First-principles data

Task: estimate the GGA-PBEsol result for an isolated W adatom on Ru(0001) whose top layer contains Mg at a fraction of 1/4 (remark: the added element's arrangement is assumed).
Answer: distance to the nearest Ru atom (at its lowest site) 2.34 Å, height above the clean surface's outermost atom (at its lowest site) 1.05 Å, Bader charge (at its lowest site) 0.20 e and magnitude of its Hirshfeld spin moment (at its lowest site) 0.00 μB

Task: estimate the rev-vdW-DF2 result for a single boron adatom on a bare RuAl(110) surface.
Answer: distance to the nearest Ru atom (at its lowest site) 1.94 Å, height above the clean surface's outermost atom (at its lowest site) 1.20 Å, Bader charge (at its lowest site) -0.29 e and magnitude of its Hirshfeld spin moment (at its lowest site) 0.00 μB